First-principles data

[DFT-r2SCAN] SrAu2InAl (I-4m2): shear modulus = 22.5 GPa, Young's modulus E = 61.1 GPa, Poisson's coefficient ν = 0.36, density = 8.92 g/cm3, K = 72.9 GPa, A^U = 0.36
[r2SCAN+rVV10] Ba₂CuHfSe₅ (Cmc2₁): absolute value of the nuclear quadrupole coupling constant of hafnium = 1197 MHz, maximum hafnium nuclear quadrupole resonance (NQR) frequency = 253 MHz